Computed values

Formula, System, Functional, Remark, Result
otherwise Cl-covered Si(001)-2×1, "reaction Br* + H* → HBr(g) (recombinative desorption) at the two atoms of one dimer (Ge-Br and Ge-H), 2.36 nm² cell", r2SCAN+rVV10, -, zero-point correction to the activation barrier -0.05 eV; zero-point correction to the reaction energy (to the separated products) -0.07 eV
the reaction SiBr2I* → SiBr2* + I* on Si-terminated TaSi2(10-12), -, harmonic transition-state theory on rev-vdW-DF2, this method missed its lab check on barriers; the surface itself rearranges, "log₁₀(k_−1/s⁻¹), reverse step, per site with θ = 1 for each reacting adsorbate, T = 300 °C 8.9"
low-density amorphous InGaZnO₄ (5.24 g/cm³), "Zn atom (bonded to 4 O at 1.95 to 2.10 Å), defect-free, quenched sample 5", HSE06 on r2SCAN geometries, such values missed their lab check; a learned potential made the glass, zinc-67 quadrupolar coupling C_Q 17.1 MHz
bare (101̄0) facet of hexagonal wurtzite ZnO, "surface O atom (bonded to 3 Zn, and to Hf of the adsorbate; level with the adsorbate-free surface's top heavy atom; one of 2 alike) beside the adsorbed product of the step HfCl4 → HfCl3* + Cl*, coverage 0.75 per nm²", r2SCAN ΔSCF on r2SCAN+rVV10 geometries, "its lab check passed, but had no case like this; the product may have lower forms", O 1s XPS binding energy referred to the vacuum level of the surface before adsorption and calibrated to a single measured peak 536.03 eV; binding energy offset of the oxygen 1s photoemission peak from the substrate's own peak 0.56 eV; initial-state contribution to the substrate-referenced oxygen 1s binding-energy shift 0.51 eV; screening component of the substrate-referenced oxygen 1s binding-energy shift 0.05 eV